1. Ga1 O3 Ti1 (space group R3c): LAK (remark: doubtful: it includes the strain energy of another functional's geometry) mixing energy relative to Ga2O3 and Ti2O3 in the R-3c structure 102.1 meV atom⁻¹
2. Ga1 O6 Ti3 (space group R3): r2SCAN mixing energy relative to Ga2O3 and Ti2O3 in the R-3c structure 48.82 meV atom⁻¹
3. Ga3 O6 Ti1 (space group R3): rMS-RPBEl (remark: doubtful: it includes the strain energy of another functional's geometry) mixing energy relative to Ga2O3 and Ti2O3 in the R-3c structure 58.40 meV atom⁻¹